DFT (r2SCAN) predicts that trigonal Y-Ti-Zr compound YTiZr (P3m1) (lattice fixed to that of YScZr) has a DOS within ~0.2 eV of E_F of 1.801 states/eV per atom, a mean carrier speed at the Fermi energy of 2.061 10⁵ m/s, a Drude plasma energy ħω_p averaged over directions of 3.098 eV, a Drude plasma frequency for light polarized in the basal plane of 3.309 eV, a Drude plasma energy ħω_p along the c axis of 2.625 eV and a directionally averaged resistivity–mean free path product of 12.61 10⁻¹⁶ Ω m².

DFT (LDA) predicts that tetragonal LaRu2BGe2 (P4/mmm) (remark: doubtful: the average over energy may be far from the value at the Fermi level itself, and can even change the other way) has a DOS within ~0.2 eV of E_F of 0.495 states/eV per atom.

DFT (PBEsol) predicts that tetragonal Ta-Au-Al compound Ta2AuAl (P4/mmm) has a DOS within ~0.2 eV of E_F of 0.532 states/eV per atom, a mean carrier speed at the Fermi energy of 4.198 10⁵ m/s, a G_H of 78.37 GPa, an aggregate Young's modulus Y (VRH) of 206.8 GPa, an elastic constant C11 of 340.0 GPa and an elastic constant C12 of 90.29 GPa.

optB88-vdW predicts that beta-Sn (I41/amd) (uniaxial strain ∥ [110]: +3%) has a DOS within ~0.2 eV of E_F of 0.525 states/eV per atom, a mean carrier speed at the Fermi energy of 12.15 10⁵ m/s, a Drude plasma energy ħω_p averaged over directions of 8.781 eV, a directionally averaged resistivity–mean free path product of 8.459 10⁻¹⁶ Ω m², an energy difference ΔE with respect to the unstrained lattice of 3.493 meV per atom and a uniaxial tensile stress (negative in compression) of 1.391 GPa.

DFT (LDA) gives tetragonal Nb-Au-Al compound NbAuAl (I4mm) a DOS within ~0.2 eV of E_F of 0.579 states/eV per atom and a mean carrier speed at the Fermi energy of 3.791 10⁵ m/s.

BLYP+SOC predicts that tetragonal Co-Ni compound CoNi5 (P4/mmm) has a DOS within ~0.2 eV of E_F of 1.361 states/eV per atom, a maximum spin magnetic moment on a single atom of 1.668 Bohr magnetons and a magnitude of the largest atomic orbital magnetic moment of 0.081 Bohr magnetons.

hybrid DFT (HSE06) gives orthorhombic Zr-Fe-Al compound Zr2Fe2Al (Immm) (under uniaxial strain of +3% in the [100] direction, other dimensions fixed) a DOS within ~0.2 eV of E_F of 0.450 states/eV per atom, an energy difference ΔE with respect to the unstrained lattice of 10.34 meV per atom and a uniaxial tensile stress (negative in compression) of 6.846 GPa.

DFT (r2SCAN) gives cubic La-Sc-Ga compound LaScGa2 (Fm-3m) a DOS within ~0.2 eV of E_F of 0.467 states/eV per atom, a mean carrier speed at the Fermi energy of 5.110 10⁵ m/s, a Drude plasma energy ħω_p averaged over directions of 4.205 eV and a directionally averaged resistivity–mean free path product of 18.01 10⁻¹⁶ Ω m².

DFT (PBEsol) gives rhombohedral Cd5SSe3Te (R3m) a DOS within ~0.2 eV of E_F of 0.176 states/eV per atom.

LDA (VWN) predicts that rhombohedral magnesium titanium carbide (MgTi2C) (R-3m) has a DOS within ~0.2 eV of E_F of 0.573 states/eV per atom and a mean carrier speed at the Fermi energy of 2.485 10⁵ m/s.

hybrid DFT (HSE06) gives hexagonal InSbO2 (P63/mmc) a DOS within ~0.2 eV of E_F of 0.139 states/eV per atom.

BEEF-vdW predicts that tetragonal Au-Ag compound AuAg3 (I4/mmm) has a DOS within ~0.2 eV of E_F of 0.283 states/eV per atom and a mean carrier speed at the Fermi energy of 12.46 10⁵ m/s.

OFR2 predicts that hexagonal titanium selenide (TiSe) (P63/mmc) has a DOS within ~0.2 eV of E_F of 0.612 states/eV per atom and a mean carrier speed at the Fermi energy of 2.545 10⁵ m/s.

DFT (r2SCAN) predicts that orthorhombic scandium zinc antimonide (Sc2ZnSb) (Amm2) has a DOS within ~0.2 eV of E_F of 0.684 states/eV per atom, a mean carrier speed at the Fermi energy of 3.395 10⁵ m/s, a Drude plasma energy ħω_p averaged over directions of 3.240 eV and a directionally averaged resistivity–mean free path product of 17.32 10⁻¹⁶ Ω m².

LDA (VWN) predicts that LaNi4Cu (F-43m) has a DOS within ~0.2 eV of E_F of 1.083 states/eV per atom.

DFT (r2SCAN) predicts that tetragonal Pd-Pt-Sn compound Pd2PtSn (P4/mmm) (-1.5% (001) biaxial strain) (remark: doubtful: the average over energy may be far from the value at the Fermi level itself, and can even change the other way) has a DOS within ~0.2 eV of E_F of 0.266 states/eV per atom.

EV93 predicts that hexagonal Ca-Mg-In compound Ca3Mg3In2 (P-62m) (remark: doubtful) has a DOS within ~0.2 eV of E_F of 0.589 states/eV per atom.

WC gives orthorhombic La-Pd-Al compound LaPd2Al (Pmmn) (lattice fixed to that of SrPd2Al) (remark: doubtful) a DOS within ~0.2 eV of E_F of 0.619 states/eV per atom.

SOGGA predicts that cubic Nb-W compound Nb3W (Fm-3m) has a DOS within ~0.2 eV of E_F of 1.049 states/eV per atom, a mean carrier speed at the Fermi energy of 6.108 10⁵ m/s, a G_H of 53.50 GPa, an aggregate Young's modulus Y (VRH) of 148.4 GPa, an elastic constant C11 of 326.5 GPa and an elastic constant C12 of 165.4 GPa.

MS1 gives Nb3CrC4 (Pm-3m) (-2% biaxial strain in the (001) plane) a DOS within ~0.2 eV of E_F of 0.286 states/eV per atom, a spin polarization around the Fermi energy of -3.66 %, a maximum spin magnetic moment on a single atom of 2.288 Bohr magnetons, an energy difference ΔE with respect to the unstrained lattice of 21.49 meV per atom and an average in-plane stress (σ_xx + σ_yy)/2 (tensile > 0) of -16.70 GPa.

LDA+SOC gives tetragonal Sc-Pt-Mg compound Sc3Pt2Mg (P4/mmm) a DOS within ~0.2 eV of E_F of 0.750 states/eV per atom.

PBEsol+D3 gives tetragonal calcium magnesium antimonide (CaMgSb) (I4/mmm) a DOS within ~0.2 eV of E_F of 0.252 states/eV per atom.

GAM gives tetragonal Mo-W compound Mo5W (P4/mmm) (lattice fixed to that of Ta5W) a DOS within ~0.2 eV of E_F of 0.616 states/eV per atom.

LDA+SOC predicts that cubic Zr-Pd-Ga compound ZrPd2Ga (Fm-3m) has a DOS within ~0.2 eV of E_F of 0.679 states/eV per atom and a mean carrier speed at the Fermi energy of 3.862 10⁵ m/s.